{"compound": "MoO3", "space_group": "P4/nmm", "method": "PBEsol", "enthalpy of formation [eV per atom]": -2.01, "expt.": "MoO3 (Pnma): formation enthalpy -180 kcal/mol, or -1.95 eV/atom"}
{"compound": "NiSi", "system": "(001) film, ~8 Å thick", "method": "PBE", "unit-cell edge length a [Å]": 3.350, "b lattice parameter [Å]": 5.190, "nearest-neighbor distance averaged over all atoms [Å]": 2.283, "thickness t measured between outermost atomic centres [Å]": 7.139}